* HfGeSi4Sb8 in I-4, No. 82: GGA-PBEsol DOS within ~0.4 eV of EF 0.420 states/eV per atom